First-principles data

We ran DFT-PBEsol on TiHf2C2N in I4mm and found that its density of states within about 0.2 eV of the Fermi level is 0.226 states/eV per atom.
Measurements on Cu (Fm-3m) find a shear modulus of 45 GPa (approximate), a Young's modulus of 125 GPa (fcc, 298 K), a C11 of 170.2 GPa (single crystal) and a C12 of 121.4 GPa (fcc). When fcc Cu is calculated with DFT-r2SCAN, the density of states within about 0.2 eV of the Fermi level is 0.283 states/eV per atom, the mean Fermi velocity is 11.54 10⁵ m/s, the shear modulus (Hill average) is 57.36 GPa, the Young's modulus (Hill average) is 154.1 GPa, the elastic constant C11 is 201.2 GPa and the elastic constant C12 is 144.8 GPa.
When Pd4Pt2Si3 in Amm2 (on the lattice of Pd4Ni2Si3) is calculated with r2SCAN+rVV10, the density of states within about 0.2 eV of the Fermi level is 0.163 states/eV per atom.
When cubic Cd1 Cu1 in Pm-3m (+1.5% biaxial strain parallel to (001), zero out-of-plane strain) is calculated with LAK, the density of states within about 0.2 eV of the Fermi level is 0.266 states/eV per atom, the mean Fermi velocity is 14.32 10⁵ m/s, the energy relative to the unstrained cell is 3.823 meV/atom and the mean in-plane stress, positive in tension is 2.539 GPa.
We ran vdW-DF on a sheet of IrO2 and found that its density of states within about 0.2 eV of the Fermi level is 0.901 states/eV per atom.
We ran DFT (LDA) on B2 InRh and found that its density of states within about 0.2 eV of the Fermi level is 0.575 states/eV per atom and its mean Fermi velocity is 4.000 10⁵ m/s.
We ran DFT-PBE on orthorhombic Fe1 Sb2 in Pnnm (remark: doubtful) and found that its density of states within about 0.2 eV of the Fermi level is 0.358 states/eV per atom.
We ran RPBE on hexagonal Au1 Hg1 Na1 in P-6m2 and found that its density of states within about 0.2 eV of the Fermi level is 0.329 states/eV per atom, its mean Fermi velocity is 9.444 10⁵ m/s, its shear modulus (Hill average) is 13.25 GPa, its Young's modulus (Hill average) is 35.46 GPa, its elastic constant C11 is 96.47 GPa and its elastic constant C12 is 63.90 GPa.